crystal, space group, case, theory, remark, result
monoclinic In2Ga4Te5Se, Cm, "atomically thin sheet, 1-layer slab", HSE06+D3(BJ), -, calculated direct band gap 2.146 eV; hole eff. mass (directional harmonic avg.) 0.352 m_0
monoclinic In2Al2N3Sb, Pm, "Si substituting for N (site 3 of 6), 1 in every 12 substituted", MACE-MPA-0 (machine-learned potential), -, energy of substitution 2.73 eV
HgZn3S3Te, Cm, "Li substituting for Hg, 1 in 4", DD-r2SCANH, -, calculated energy gap between occupied and unoccupied states 0.000 eV
TiNiSi-type YPdAl, -, "(0 0 1) slab, film thickness 7.7 Å", HSE03, -, DOS near E_F (about ±0.2 eV) 0.677 states/eV per atom
tetragonal YPd5Te, P4/mmm, "neutral interstitial Y, vs. pure elements, 28 atoms/cell", OFR2, doubtful: it includes the strain energy of another functional's geometry, E_form -0.99 eV
orthorhombic YNiGa, Pnma, "neutral Ga vacancy, simulation box of 24 atoms", r2SCAN, -, average nearest-neighbor outward relaxation at the defect site 0.150 Å; largest host-atom relaxation distance 0.246 Å
tetragonal Ba4Ca5, I4/mmm, -, r2SCAN, -, DOS near E_F (about ±0.4 eV) 1.445 states/eV per atom
rhombohedral HgIn4P4S, R3m, "(11-20) slab, film thickness 4.2 Å", LDA, -, calculated direct band gap 1.969 eV
monoclinic Co2Pt2Ni7, C2/m, -, PBEsol, -, enthalpy of formation -0.03 eV atom⁻¹
SnZnSSe, P3m1, "sheet, 1 layer", LDA, -, energy of cleavage 0.24 J m⁻²
BaAg2SiS2Te2, C2, "(100) surface, 10.7 Å film", HSE06, -, conduction band minimum below the vacuum level 3.40 eV
trigonal MgHg3Zn2Te6, P3m1, "neutral Te antisite on the Hg site (site 3 of 3), simulation box of 36 atoms", HSE06, -, calculated maximum gap around the Fermi energy 0.897 eV; calculated energy gap between occupied and unoccupied states 0.897 eV
V2AlC MAX phase, -, "Li substituting for Al, 1 in every 8 substituted", HSE06, -, DOS near E_F (about ±0.4 eV) 0.423 states/eV per atom
TiVO4, C2/m, -, PBEsol+SOC, -, magnetization M 0.17 μB per atom
tetragonal UPS, P4/nmm, "Sb substituting for S, 6.25% Sb doping", PBEsol, -, DOS near E_F (about ±0.4 eV) 1.640 states/eV per atom; spin polarization ratio near the Fermi energy 59.50 %; net spin magnetic moment per cell 30.31 μ_B; largest atomic spin magnetic moment 1.663 μ_B
cubic IrNiCuAl, F-43m, -, HISS, -, DOS near E_F (about ±0.2 eV) 0.292 states/eV per atom; Fermi-surface average of v_F 7.028 10⁵ m/s